When LaY4 (space group Cmmm) is calculated with r²SCAN, the nearest neighbours (Y–Y) is 3.26 Å and the nearest neighbours (La–Y) is 3.44 Å.